DFT results

- 4H-SiC [P63mc], Li on C's site, 4H polytype, quasi-cubic (k) C site, charge +1, Li relaxed off the site, like an interstitial beside a vacancy, no free-carrier scattering, 1e20 defects/cm³, averaged over directions: HSE06 (partly with r2SCAN force constants) + T-matrix and Boltzmann transport (remark: the same calculation in r2SCAN missed its lab check on dopants that give free carriers; the defect's scattering is probably a little low; from a small supercell, whose images affect the defect strongly) κph at T = 200 K 237 W/(m·K), κph at T = 400 K 116 W/(m·K), κph at T = 600 K 82.6 W/(m·K)
- cubic In2O3, Fe substituting for In (FeIn), In site of S6 symmetry, q = +1, 4 unpaired e⁻, no free-carrier scattering, nd = 1×10²⁰ cm⁻³: r2SCAN + T-matrix and Boltzmann transport (remark: this method missed its lab check on dopants that give free carriers; the defect's scattering is probably a little low; leaves out scattering by the defect's spin or reorientation; the change in the bonds probably reaches beyond the atoms calculated) κph at T = 200 K 19.6 W/(m·K), κph at T = 400 K 8.95 W/(m·K), κph at T = 600 K 6.05 W/(m·K)
- ZnTe [F-43m], C on Te's site, charge -2, no free-carrier scattering, 1e20 defects/cm³: PBEsol (partly with r2SCAN force constants) + T-matrix and Boltzmann transport (remark: the same calculation in r2SCAN missed its lab check on dopants that give free carriers; the defect's scattering is probably a little low) κph at T = 200 K 18.9 W/(m·K), κph at T = 400 K 10.5 W/(m·K), κph at T = 600 K 6.88 W/(m·K)